the first transition state in the aqueous oxidation of the Ge-Si bond of GeHF2-SiH3 (a cluster model of SiGe) by H2O2, 3 further explicit waters, etchant at 1 mol/L, multistep oxidation; at this point: Si-O forms and H transfer by B3LYP-D4/C-PCM -> r(Ge–Si_leaving) 2.583 angstrom, modulus of the imaginary frequency ωi 502 cm⁻¹
the second intermediate in the aqueous cleavage of the Ge-Si bond of Ge(OH)3-SiH3 (a cluster model of SiGe) by HF2⁻, 3 further explicit waters, etchant at 1 mol/L, associative path; at this point: with the bond broken and a new group on the center by B3LYP-D4/C-PCM -> r(Ge–Si_leaving) 4.270 angstrom, new Ge–F bond length 1.767 angstrom, angle between the newly formed bond and the leaving-group bond 107 °
second intermediate in the aqueous oxidation of the Ge-Si bond of GeH(OH)2-SiH3 (a cluster model of SiGe) by H2O2, 3 further explicit waters, etchant at 1 mol/L, multistep oxidation; at this point: with the bond broken and nothing in its place by B3LYP-D4/C-PCM -> r(Ge–Si_leaving) 4.407 angstrom
intermediate species in Ge–Si bond rupture via F⁻ attack on Ge(SiH3)3-SiH3 (a molecular model of SiGe) in aqueous medium, 3 further explicit waters, etchant at 1 mol/L, direct path with no adduct; at this point: with the bond broken and a new group on the center by B3LYP-D4/C-PCM -> r(Ge–Si_leaving) 3.567 angstrom, new Ge–F bond length 1.896 angstrom, angle between the newly formed bond and the leaving-group bond 167 °
the third transition state in the aqueous oxidation of the Ge-Si bond of Ge(OH)3-SiH3 (a cluster model of SiGe) by H2O2, 3 further explicit waters, etchant at 1 mol/L, multistep oxidation; at this point: Si-O forms and H transfer by B3LYP-D4/C-PCM -> r(Ge–Si_leaving) 4.656 angstrom, modulus of the imaginary frequency ωi 677 cm⁻¹
the second transition state in the aqueous oxidation of the Ge-Si bond of Ge(SiH3)2F-SiH3 (a cluster model of SiGe) by HO2⁻, 3 further explicit waters, etchant at 1 mol/L, multistep oxidation; at this point: Ge-Si breaks by B3LYP-D4/C-PCM -> r(Ge–Si_leaving) 2.547 angstrom, modulus of the imaginary frequency ωi 127 cm⁻¹
the third transition state in the aqueous oxidation of the Ge-Si bond of Ge(GeH3)(SiH3)(OH)-SiH3 (a cluster model of SiGe) by HO2⁻, 3 further explicit waters, etchant at 1 mol/L, multistep oxidation; at this point: Ge-O forms and O-O breaks by B3LYP-D4/C-PCM -> r(Ge–Si_leaving) 4.675 angstrom, modulus of the imaginary frequency ωi 354 cm⁻¹, incipient Ge–O bond length 2.694 angstrom, ∠(incoming group···central atom–leaving group) 26 °
first intermediate in the aqueous oxidation of the Ge-Si bond of Ge(OSiH3)2(SiH3)-SiH3 (a cluster model of SiGe under its native oxide) by peracetic acid, 3 further explicit waters, etchant at 1 mol/L, multistep oxidation; at this point: adduct by B3LYP-D4/C-PCM -> r(Ge–Si_leaving) 2.401 angstrom
third transition state in the aqueous oxidation of the Ge-Si bond of GeH2(SiH3)-SiH3 (a cluster model of SiGe) by H2O2 with NH3, 3 further explicit waters, etchant at 1 mol/L, its parts already together, multistep oxidation; at this point: Ge-O forms, O-O breaks and 2 H transfers by B3LYP-D4/C-PCM (remark: the vibrations don't confirm a saddle) -> r(Ge–Si_leaving) 3.334 angstrom, modulus of the imaginary frequency ωi 30 cm⁻¹, incipient Ge–O bond length 3.269 angstrom, ∠(incoming group···central atom–leaving group) 30 °
the second transition state in the aqueous cleavage of the Ge-Si bond of GeH(SiH3)F-SiH3 (a cluster model of SiGe) by water, 3 further explicit waters, in pure water, associative path; at this point: Ge-Si breaks and H transfer by B3LYP-D4/C-PCM -> r(Ge–Si_leaving) 3.512 angstrom, modulus of the imaginary frequency ωi 551 cm⁻¹
1st TS of Ge-Si scission in SiGe wet etching (etchant HF, water solvent, cluster model GeH(OH)2-SiH3), 3 further explicit waters, etchant at 1 mol/L, associative path; at this point: Ge-F forms and 2 H transfers by B3LYP-D4/C-PCM -> r(Ge–Si_leaving) 2.384 angstrom, modulus of the imaginary frequency ωi 678 cm⁻¹, incipient Ge–F bond length 2.382 angstrom, ∠(incoming group···central atom–leaving group) 75 °
gaseous Ge(SiMe3)Cl3 by PBE0-D3(BJ) -> coordination bond length Ge-Si, central atom to ligand 2.392 angstrom, coordination bond length Ge-Cl, central atom to ligand 2.156 angstrom, q_IAO of the central Ge 0.73 e, net Bader charge on the Ge center 1.06 e